Simulation summary

Al3N4Y [Cm, monoclinic], holes in the valence band; HSE06+SOC; thermopower at 900 K for a doping level of 1e+18 cm⁻³: 788 uV/K; thermopower at 900 K for a doping level of 1e+19 cm⁻³: 590 uV/K; thermopower at 900 K for a doping level of 1e+20 cm⁻³: 392 uV/K; thermopower at 900 K for a doping level of 1e+21 cm⁻³: 198 uV/K
BaBiNbO6 [P-31c, trigonal], conduction electrons; HSE06+SOC; thermopower at 900 K for a doping level of 1e+18 cm⁻³: -650 uV/K; thermopower at 900 K for a doping level of 1e+19 cm⁻³: -452 uV/K; thermopower at 900 K for a doping level of 1e+20 cm⁻³: -255 uV/K; thermopower at 900 K for a doping level of 1e+21 cm⁻³: -73 uV/K
Ag2GeMgSe4 [I-4, tetragonal], conduction electrons; r2SCAN+SOC; thermopower at 900 K for a doping level of 1e+18 cm⁻³: -406 uV/K; thermopower at 900 K for a doping level of 1e+19 cm⁻³: -224 uV/K; thermopower at 900 K for a doping level of 1e+20 cm⁻³: -113 uV/K
AgBSe2 [C2/c, monoclinic], conduction electrons; HSE06+SOC; thermopower at 900 K for a doping level of 1e+18 cm⁻³: -710 uV/K; thermopower at 900 K for a doping level of 1e+19 cm⁻³: -512 uV/K; thermopower at 900 K for a doping level of 1e+20 cm⁻³: -317 uV/K; thermopower at 900 K for a doping level of 1e+21 cm⁻³: -141 uV/K
perovskite neodymium scandate, holes in the valence band; HSE06; thermopower at 900 K for a doping level of 1e+18 cm⁻³: 843 uV/K; thermopower at 900 K for a doping level of 1e+19 cm⁻³: 645 uV/K; thermopower at 900 K for a doping level of 1e+20 cm⁻³: 447 uV/K; thermopower at 900 K for a doping level of 1e+21 cm⁻³: 252 uV/K
CuInPt2 [P4/mmm, tetragonal], conduction electrons; r2SCAN+SOC (remark: The undoped crystal's own electrons and holes change the coefficient by 10 μV/K or more up to 10²¹ per cm³ at 300 K, up to 10²¹ at 600 K and up to 10²¹ at 900 K, and the second set's often at heavier doping and lower temperature too. Those values, of which some even have their sign reversed, hang on the overlap, and on giving electrons and holes the same relaxation time); thermopower at 900 K for a doping level of 1e+18 cm⁻³: 1 uV/K; thermopower at 900 K for a doping level of 1e+19 cm⁻³: 1 uV/K; thermopower at 900 K for a doping level of 1e+20 cm⁻³: 1 uV/K; thermopower at 900 K for a doping level of 1e+21 cm⁻³: 0 uV/K
zircon-type calcium chromate, conduction electrons; r2SCAN+SOC; thermopower at 900 K for a doping level of 1e+18 cm⁻³: -691 uV/K; thermopower at 900 K for a doping level of 1e+19 cm⁻³: -493 uV/K; thermopower at 900 K for a doping level of 1e+20 cm⁻³: -299 uV/K; thermopower at 900 K for a doping level of 1e+21 cm⁻³: -129 uV/K
CsAg3Se2 [C2/m], holes; r2SCAN+SOC (remark: The undoped crystal's own electrons and holes change the coefficient by 10 μV/K or more up to 10¹⁸ per cm³ at 600 K and up to 10¹⁹ at 900 K, and the second set's often at heavier doping and lower temperature too. Those values, of which some even have their sign reversed, hang on the gap, and on giving electrons and holes the same relaxation time. r2SCAN usually makes a gap too narrow. HSE06 gives these bands a gap of 0.94 eV); thermopower at 900 K for a doping level of 1e+18 cm⁻³: -121 uV/K; thermopower at 900 K for a doping level of 1e+19 cm⁻³: 262 uV/K; thermopower at 900 K for a doping level of 1e+20 cm⁻³: 297 uV/K; thermopower at 900 K for a doping level of 1e+21 cm⁻³: 132 uV/K